formula, system, theory, remark, electron affinity χ [eV]
gallium(II) telluride, "freestanding sheet, ε_biax = -1% in plane", rSCAN, -, 3.72
ordered AlTe0.5Se0.5, freestanding sheet, DFT (PBEsol), doubtful, 3.73
VFeI6, freestanding sheet, DFT (PBEsol), doubtful, 5.03
MoTe2, "sheet, +2.4% biaxial strain in its plane", DFT (PBE), -, 4.10
zinc dichloride, freestanding sheet, r2SCAN meta-GGA, -, 2.83
Zn2In2O5, freestanding sheet, HSE06@PBE, -, 6.49
CdPbO2, "freestanding sheet, ε_biax = +1% in plane", MS2, doubtful, 2.41
ordered W0.5Mo0.5S2, freestanding sheet, DFT-LDA, -, 4.40
InSbTe2Se, freestanding sheet, DFT (PBE), doubtful, 5.09
Pt3SSe5, freestanding sheet, LAK, doubtful, 4.50
MnSb2F12, "sheet, +0.75% uniaxial strain in its plane, at right angles to a shortest lattice vector", DFT (PBEsol), -, 6.17
ZrAsBr, "freestanding sheet, uniaxial ΔL/L_0 = +2.4% along the in-plane direction orthogonal to a shortest lattice vector", DFT (PBEsol), doubtful, 3.61
nickel dibromide, freestanding sheet, HSE06 hybrid DFT, -, 4.01
CdInAlO4, sheet, TPSS, doubtful, 4.46
ordered Hf0.4Zr0.6S2, "freestanding sheet, ε_biax = +1.2% in plane", r2SCAN meta-GGA, -, 5.15
Sb2SeTe2, freestanding sheet, DFT (PBE), -, 4.39